Simulation summary

low-density a-InGaZnO4 (ρ = 4.75 g/cm³), O atom (bonded to 1 In and 2 Ga; 2.78 Å from the defect) at an O vacancy holding one H (charge +1; as H on metal; the missing O was bonded to 2 Ga and 1 Zn; nearest metals Ga at 1.7 Å, Ga at 1.9 Å, Zn at 2.3 Å, Ga at 3.6 Å and In at 3.8 Å)
functional: DFT-r2SCAN
remark: such values missed their lab check; a learned potential made the glass
¹⁷O quadrupolar coupling constant C_Q: 5.61 MHz
η (EFG): 0.39

a-InGaZnO (In:Ga:Zn = 2:1:1), O atom (bonded to 2 In and 1 Ga; 2.97 Å from the defect) at an O vacancy holding one H (charge -1; as H on metal; the missing O was bonded to 3 In and 1 Ga; nearest metals In at 1.8 Å, In at 2.4 Å, Ga at 2.6 Å, In at 3.5 Å and In at 3.6 Å)
functional: LAK on r2SCAN geometries
remark: such values missed their lab check; a learned potential made the glass; it may ionize in a larger cell; metals trap two of the electrons, and in HSE06 such forms are almost never as stable as charge +1; includes a lasting rearrangement of the glass
¹⁷O quadrupolar coupling constant C_Q: 4.66 MHz

amorphous In-Ga-Zn oxide (In:Ga:Zn = 1:1:2), O atom (bonded to 2 In and 2 Zn; 3.68 Å from the defect) at interstitial H (charge +1; as a hydroxyl; nearest metals Zn at 2.5 Å, Zn at 2.6 Å, In at 2.8 Å, Zn at 2.8 Å and Zn at 2.9 Å)
functional: DFT-r2SCAN
remark: such values missed their lab check; a learned potential made the glass
¹⁷O quadrupolar coupling constant C_Q: -3.70 MHz
η (EFG): 0.18